Simulation summary

clean (001) surface of AlAs in the c(4×4)β structure, reaction Ga(CH3)3(g) → Ga(CH3)2* + CH3* (dissociative adsorption) at the two atoms of one dimer (bare As and bare As), the dimer is the middle one of its block, 1.28 nm² cell by HSE06-D3(BJ)//r²SCAN+rVV10 (remark: r2SCAN+rVV10 missed its lab check on barriers; a lower path may exist) => transition-state energy relative to the adsorbed state 1.39 eV, ΔE‡ measured from the infinitely separated reactants 0.62 eV, reverse barrier 2.04 eV, energetic span δE, max(E_j − E_i) with state j after state i 1.39 eV
reaction Al(C2H5)2(Cp)* → Al(C2H5)2* + (Cp)* on Al/Cu-terminated η2-CuAl(001) (axes b < c < a) by optB88-vdW//rev-vdW-DF2 (remark: the same calculation in rev-vdW-DF2 missed its lab check; an adsorbate's ring lies on the surface, and has nearly left its metal) => E_TS − E_IS, with the adsorbed reactant as initial state 0.35 eV
bare hexagonal La2O3(0001), surface O atom (bonded to 3 La, and to Mo of the adsorbate; 0.3 Å above the adsorbate-free surface's top heavy atom) beside intact adsorbed MoO2Cl2, coverage 0.83 per nm² by r²SCAN ΔSCF on r²SCAN+rVV10 geometries (remark: its lab check passed, but had no case like this; the substrate's O line converged slowly; a little less sure, as it converged slowly) => O 1s core-level shift with respect to the substrate line 1.77 eV, final-state contribution to the O 1s core-level shift relative to the substrate peak 0.12 eV
amorphous In-Ga oxide (In:Ga = 2:1), O vacancy holding one H (charge +1) by r2SCAN meta-GGA (remark: not checked against measurements; a learned potential made the glass; without the cell's charged background, about 0.2 eV higher per unit of positive charge; with the core hole its sign may differ; some sites aren't minima in HSE06; some sites include a lasting rearrangement of the glass) => defect-induced change in the average initial-state 1s binding energy of the same oxygen atoms within 4 Å of the defect (mean across 24 sites) 0.09 eV, lowest of 24 per-site averages of the initial-state O 1s XPS binding energy shift for oxygen within 4 Å of the defect, with respect to the same atoms in its absence -0.12 eV, ΔBE(O 1s) (initial state, with defect minus without for the same atoms, mean over O at r ≤ 4 Å from the defect, max over 24 sites) 0.22 eV